rock-salt sodium chloride by PBE0 -> elastic tensor component C33 51.2 GPa, elastic tensor component C44 13.1 GPa, elastic tensor component C66 13.1 GPa [observed: C44 = 12.78 GPa (NaCl type, single crystal, 300 K), C66 = 12.8 GPa (single crystal)]